Computed values

compound & symmetry & method & calculated smallest direct gap [eV] \\
\hline
AlNbO4 & Cmcm & LDA & 3.621 \\